Calculated properties

CoCu3Ni2Sn2 (Pm), -3% [100] uniaxial strain by PW91 => density of states within about 0.2 eV of the Fermi level 0.605 states/eV per atom
CsCl-type AlRu by DFT (LDA) => density of states within about 0.2 eV of the Fermi level 0.749 states/eV per atom, mean Fermi velocity 5.834 10⁵ m/s
Al4Ba (I4/mmm), (100)-plane biaxial strain: -4.5%, cell clamped out of plane by DFT-PBEsol => density of states within about 0.2 eV of the Fermi level 0.274 states/eV per atom
BaCuGaP2 (I-4m2), -1% uniaxial strain along [100] by DFT-PBEsol (remark: doubtful) => density of states within about 0.2 eV of the Fermi level 0.109 states/eV per atom, uniaxial stress, positive in tension -1.226 GPa
B2 AlIr (Pm-3m) by rev-vdW-DF2 (remark: doubtful) => density of states within about 0.2 eV of the Fermi level 0.269 states/eV per atom
AsMn2SbO6 (R3m), +3% biaxial strain in the (0001) plane, other dimensions held by DFT-PBE => density of states within about 0.2 eV of the Fermi level 0.164 states/eV per atom, spin polarisation near the Fermi level 100 %, largest spin moment on one atom 3.779 μB, mean in-plane stress, positive in tension 7.056 GPa
NbW3 (Cmmm), under biaxial strain of +3% in the (001) plane by PBEsol+SOC => density of states within about 0.2 eV of the Fermi level 0.410 states/eV per atom
NTi (Fm-3m), fixed ScN cell by DFT-PBE => density of states within about 0.2 eV of the Fermi level 0.559 states/eV per atom, mean Fermi velocity 5.646 10⁵ m/s
1T-VS2 (P-3m1), on the lattice of PtS2 by DFT (LDA) => density of states within about 0.2 eV of the Fermi level 0.917 states/eV per atom, mean Fermi velocity 1.746 10⁵ m/s, spin polarisation near the Fermi level 85.87 %, largest spin moment on one atom 1.114 μB
InSn (Cmme), under biaxial strain of -3% in the (100) plane by DFT-r2SCAN (remark: doubtful: the k-mesh, or the interpolation on it, may be too coarse) => density of states within about 0.2 eV of the Fermi level 0.495 states/eV per atom, mean Fermi velocity 10.29 10⁵ m/s
Ag2Lu (I4/mmm) by WC => density of states within about 0.2 eV of the Fermi level 0.374 states/eV per atom, mean Fermi velocity 6.415 10⁵ m/s
hexagonal InNi2 by LDA (VWN) => density of states within about 0.2 eV of the Fermi level 0.686 states/eV per atom
CoNiO2 (R-3m), +1.5% uniaxial strain along [0001], other dimensions held by DFT (LDA) => density of states within about 0.2 eV of the Fermi level 0.629 states/eV per atom, mean Fermi velocity 1.500 10⁵ m/s, spin polarisation near the Fermi level -88.50 %, largest spin moment on one atom 2.230 μB
tetragonal Si2W, under biaxial strain of -2.25% in the (100) plane by LDA+SOC => density of states within about 0.2 eV of the Fermi level 0.097 states/eV per atom
CGePbSn (P3m1) by DFT-PBEsol (remark: doubtful) => density of states within about 0.2 eV of the Fermi level 0.251 states/eV per atom
Fe3In (Pm-3m) by PW91 => density of states within about 0.2 eV of the Fermi level 0.512 states/eV per atom, mean Fermi velocity 2.938 10⁵ m/s, spin polarisation near the Fermi level -57.25 %, largest spin moment on one atom 2.448 μB